{"compound": "Ca2Zn4Ga3Si", "space_group": "P-4m2", "system": "Ag-on-Zn substitution (site 3 of 3), site fraction 1/12", "method": "DFT (LDA)", "remark": "doubtful", "DOS near EF (about ±0.4 eV) [states/eV per atom]": 0.311}
{"compound": "rock-salt MnN", "space_group": "Fm-3m", "system": "H substituting for N, 1 in 16", "method": "DFT-HSE06", "remark": "not the ground state", "DOS near EF (about ±0.4 eV) [states/eV per atom]": 0.198, "electron spin polarization in an energy window around EF [%]": 82.65, "net magnetic moment of the simulation cell (spin only) [μ_B]": 65.94, "highest spin moment of any atom [μ_B]": 4.137}
{"compound": "WMo2SnS8", "space_group": "P3m1", "system": "neutral interstitial O, supercell of 36 atoms", "method": "DFT-HSE06", "DOS near EF (about ±0.4 eV) [states/eV per atom]": 0.039}
{"compound": "Mg6LaIn2", "space_group": "P4/mmm", "system": "neutral La vacancy, 36-atom cell", "method": "r²SCAN-L", "DOS near EF (about ±0.4 eV) [states/eV per atom]": 0.431}
{"compound": "Nb5SiAs2", "space_group": "C2/c", "system": "neutral As-on-Si antisite, supercell of 32 atoms", "method": "DFT-r2SCAN", "DOS near EF (about ±0.4 eV) [states/eV per atom]": 0.522}
{"compound": "SrNiAl2", "space_group": "R3m", "method": "r²SCAN+SOC", "DOS near EF (about ±0.4 eV) [states/eV per atom]": 0.546}
{"compound": "Pt2Al", "space_group": "Fm-3m", "system": "Cu-on-Pt substitution, site fraction 1/16", "method": "DFT-PBEsol", "DOS near EF (about ±0.4 eV) [states/eV per atom]": 0.261}
{"compound": "Ir2RhGa4", "space_group": "I4/mmm", "system": "neutral interstitial H, supercell of 28 atoms", "method": "HISS", "DOS near EF (about ±0.4 eV) [states/eV per atom]": 0.286}